crystal, space group, system, functional, defect formation enthalpy ΔHf [eV]
rhombohedral Na2Ba2HgPo2Te, R-3m, "neutral Te vacancy defect (VTe), Te-rich chemical potentials", r²SCAN+rVV10, 4.70
orthorhombic Ca3VO4, Cmmm, "neutral vanadium vacancy defect (Va_V), V-rich chemical potentials", r²SCAN+U, 1.77
cubic RbKW2O6, Fm-3m, "neutral O vacancy defect (VO), O-rich chemical potentials", r2SCAN, 6.35
delafossite LuAgO2, -, "neutral O vacancy defect (VO), O-rich chemical potentials", r2SCAN, 4.68
La8LuSc7SbAsSe12S8Br2, P1, "neutral Sc vacancy, Sc-rich", r2SCAN, 4.95
Li2Sr2Mg2SiTe3, P-3m1, "neutral Te vacancy, Te-rich", r2SCAN, 4.35
monoclinic PbTa2O7, C2/c, "neutral O vacancy defect (VO), O-rich chemical potentials", r2SCAN, 1.89
orthorhombic SrZnO2, Pnma, "neutral O vacancy defect (VO), O-rich chemical potentials", r2SCAN, 4.75